{"compound": "low-cristobalite SiO2(101) (single-silanol coverage: 4.9 nm⁻²)", "system": "band of the C-H stretch of CH bonded to two O (one mode per cell) at the reacting site after the step O-Ru(C5H5)* + HCOOH → O-Ru(O2CH)* + CpH (earlier: RuCp2 binds at O-H and loses Cp as CpH), 1.6 nm² cell", "method": "r²SCAN+rVV10", "remark": "the product may have lower forms", "average length of the stretching bonds [Å]": 1.095, "Cartesian spring constant between the bonded atoms along the internuclear axis [eV/Å²]": 29.6}